DFT results

- HfCu<sub>2</sub>S<sub>3</sub> (space group C2/m): DFT-PBEsol calculated VBM–CBM gap 0.51 eV
- β-AuTi<sub>3</sub>, vanadium-for-Au substitution, 1 in 8: AM05 DOS within ~0.4 eV of E<sub>F</sub> 1.284 states/eV per atom
- TaCo<sub>2</sub>LaBa<sub>2</sub>O<sub>8</sub> (space group P4/mmm), neutral V<sub>Ba</sub>, 28-atom cell, from the pure elements: r2SCAN+rVV10 (remark: doubtful: it includes the strain energy of another functional's geometry) formation enthalpy 6.25 eV
- KB<sub>3</sub>S<sub>5</sub> (space group P1): DFT-PBEsol calculated maximum gap around the Fermi energy 2.464 eV, calculated energy of the lowest unoccupied state relative to the highest occupied state 2.464 eV